Calculated properties

- β-Si3N4(0001) with 6.0 OH/nm² and 6.0 NH/nm², reaction N-H* + RuCp2 → N-Ru(C5H5)* + CpH (RuCp2 = bis(cyclopentadienyl)ruthenium), 1.50 nm² cell: r²SCAN+rVV10 (remark: a structure isn't fully relaxed; the slab has a lower form) r(Ru–N) for the bond formed, product structure 2.27 Å